DFT results

We ran DFT-r2SCAN on SnCdAg2STe3 [Cm] (under uniaxial strain of -2% in the [010] direction) and found that its a is 8.782 angstrom, its unit cell dimension b is 8.790 angstrom, its cell parameter along the c axis is 7.761 angstrom, its volumetric mass density is 5.748 g/cm3, its average distance from each atom to its closest neighbor is 2.614 angstrom and its shortest S–neighbor distance in the first coordination shell is 2.467 angstrom.
When HgCd2MgTe4 [P2/m] is calculated with DFT-r2SCAN, the softest optical mode frequency at q = 0 (negative if unstable) is -56.18 cm^-1.
We ran PET-OMat-S (machine-learned potential) on In2LiAgSe4 [I-4] and found that its VRH shear modulus G is 13.89 GPa, its polycrystalline Young's modulus (Hill) is 36.87 GPa, its stiffness matrix element C11 is 46.41 GPa, its stiffness matrix element C12 is 29.40 GPa, its stiffness matrix element C13 is 30.44 GPa and its stiffness matrix element C33 is 47.91 GPa.
When AlLi2BSe4 [I-4] is calculated with r2SCAN+D4, the ΔEf is -0.94 eV atom⁻¹.
When KYO2 [P63/mmc] is calculated with SevenNet-0 (machine-learned potential), the V/N is 16.6 Å3/atom.
We ran DFT-r2SCAN on AcBr2I [Cmcm] (under uniaxial strain of +3% in the [010] direction) and found that its V/N is 35.5 Å3/atom.
When RbSrMgIn [F-43m] is calculated with DFT-PBEsol, the stiffness matrix element C44 is 16.56 GPa, the unscreened plasma energy averaged over polarisation directions is 3.365 eV, the bulk resistivity × MFP, directional mean is 19.59 10⁻¹⁶ Ω m² and the ν (Hill average) is 0.320.
When In2AlP3 [P6_322] is calculated with DFT-r2SCAN, the ΔEf is -0.09 eV atom⁻¹.